- KNaCu2Te2 (potassium sodium copper telluride) (P-3m1), (11-20) surface plane, 4.4 Å film: HISS VBM depth below vacuum 5.01 eV
- GaAlAsSb(11-20) surface (R3m), 4.2 Å film: DFT (LDA) VBM depth below vacuum 5.35 eV
- BaO (P63/mmc), (10-10) surface, 7.8 Å film: DFT-PBEsol VBM depth below vacuum 2.85 eV [observed: BaO (Fm-3m): ionisation energy = 5 eV (photoemission threshold)]
- AgCl (R3m), (11-20) surface, 4.2 Å film: DFT-HSE06 VBM depth below vacuum 6.79 eV [observed: AgCl (Fm-3m): ionisation energy = 6 eV (photoemission threshold)]
- W2Mo3S9Se (Cm), two-dimensional crystal, 1 layer: DFT (LDA) (remark: doubtful) VBM depth below vacuum 5.95 eV
- Ge2Si5C (Cm), (010) surface, 7.3 Å film: DFT-HSE06 VBM depth below vacuum 5.06 eV
- In2Ga2BAs5(11-20) surface (R3m), 8.0 Å film: DFT-HSE06 VBM depth below vacuum 5.20 eV
- Sr3CoC3N3(0001) surface (P63/m), 5.3 Å film: DFT-r2SCAN VBM depth below vacuum 2.27 eV
- ordered Mg0.5Hg0.5S(110) surface (Pmc21), 10.6 Å film: HSEsol VBM depth below vacuum 6.69 eV
- YCuO3 (yttrium copper oxide) (Pbcm), (010) surface plane, 18.2 Å film: SCAN+rVV10 VBM depth below vacuum 5.67 eV
- CdHg4Se2Te3 (I-4m2), (100) surface, 9.0 Å film: DFT-r2SCAN VBM depth below vacuum 5.32 eV
- Tl2ReBr6 (thallium rhenium bromide) (C2/m), two-dimensional crystal, 1 layer: rVV10 (remark: not the ground state) VBM depth below vacuum 5.81 eV